rutile GeO2 (P42/mnm) containing 1.5×10²¹ cm⁻³ substitutional Zr on Ge sites (4.17% site fraction) (neutral dopants in a periodic supercell, undoped r2SCAN lattice parameters, without SOC) was studied in LAK on r²SCAN geometries (remark: not checked against measurements), where its ε̄ − E_V of the second-lowest Zr d level in the conduction band equals 5.51 eV, its second-lowest Zr d resonant band minimum in the conduction band relative to the VBM equals 5.10 eV, its E_top of the second-lowest Zr d conduction-band level − E_VBM equals 5.76 eV, its filling of the second-lowest Zr d level in the conduction band equals 0.0 % and its share on Zr of the second-lowest Zr d level in the conduction band equals 63 %.